Calculated properties

| Formula | Symmetry | Method | Shear modulus μ [GPa] | Young's modulus [GPa] | Poisson's ratio σ | Crystallographic density D<sub>x</sub> [g/cm3] | Bulk modulus [GPa] | Universal anisotropy |
|---|---|---|---|---|---|---|---|---|
| monoclinic W<sub>3</sub>Al<sub>2</sub>Si<sub>4</sub> | C2 | r²SCAN | 155 | 376 | 0.21 | 9.54 | 214 | 0.07 |
| tetragonal Ti<sub>4</sub>WRu<sub>5</sub> | P4/mmm | r²SCAN | 117 | 303 | 0.30 | 10.1 | 249 | 0.12 |
| monoclinic Y<sub>6</sub>BiAs<sub>3</sub>Se<sub>2</sub> | C2/m | r2SCAN+rVV10 | 51.5 | 127 | 0.23 | 6.15 | 79.0 | 0.80 |
| rhombohedral Sc<sub>4</sub>CoNi<sub>2</sub>Ir | R-3m | r²SCAN | 64.6 | 164 | 0.27 | 7.10 | 121 | 0.01 |
| tetragonal BaCa<sub>3</sub>Pt | I4mm | r2SCAN+rVV10 | 12.7 | 31.7 | 0.24 | 3.86 | 19.5 | 0.48 |
| monoclinic RbHf<sub>2</sub>Br<sub>9</sub> | P2/c | r2SCAN+rVV10 | 8.0 | 20.0 | 0.26 | 4.97 | 13.6 | 0.39 |
| orthorhombic Mg<sub>3</sub>HgO<sub>4</sub> | Cmmm | r²SCAN | 63.7 | 168 | 0.32 | 6.52 | 154 | 0.78 |
| monoclinic HfSnS<sub>4</sub> | P2/m | r2SCAN+rVV10 | 22.2 | 55.2 | 0.24 | 5.14 | 26.4 | 4.9 |